[MACE-MPA-0 (machine-learned potential)] Sr3Ta2O8 (R-3m), -2% axial strain in the [1-100] direction: average volume per atom = 16.3 Å³/atom
[GGA-PBEsol] tristrontium dinitride (C2/m): electron band mass = 0.23 m0
[r²SCAN+rVV10] C12H14MnN4O14 (P-1): lowest zone-center optical phonon frequency (negative if imaginary) = 51.08 1/cm
[GGA-PBEsol] Y5CoHg4 (P4/mmm), under 1 GPa: magnetic moment per atom = 0.05 Bohr magnetons per atom
[PET-OMat-S (machine-learned potential)] Nb4AlGa (Cmmm): arithmetic mean of the Voigt and Reuss shear moduli = 62.68 GPa, Young's modulus E in the Hill approximation = 165.1 GPa, Poisson's ratio from the Hill-averaged bulk and shear moduli = 0.317, longitudinal sound speed in the polycrystalline material = 5.626 km s⁻¹, S-wave velocity of the polycrystalline material = 2.912 km s⁻¹, Debye characteristic temperature from elastic data = 373.6 K
[HISS] C10H4Br2N4S4 (P21/c): computed VBM–CBM gap = 2.05 eV
[GGA-PBEsol] Hg2Mg5S4Se3 (R3m): electron band mass = 0.11 m0
[LDA] pyrochlore-type lanthanum zirconium oxide, biaxially strained by +2% in the (001) plane, cell otherwise fixed: computed VBM–CBM gap = 3.91 eV